Simulation summary

crystal, space group, system, functional, remark, radial distance R of the 3 nearest O atoms from Ce [angstrom], Ce–O stretching force constant for the 3 nearest O neighbors [eV/Å²], 4th shortest Ce–O interatomic distance [angstrom], k_stretch(Ce–O) for the 4th nearest O [eV/Å²], 5th shortest Ce–O interatomic distance [angstrom], k_stretch(Ce–O) for the 5th nearest O [eV/Å²]
rhombohedral IGZO, R3m, "point defect Ce_Ga, modeled as ordered, charge state q = +1", PBEsol, its small supercell probably lowers the symmetry, 2.13, 10.7, 2.14, 8.7, 2.15, 7.5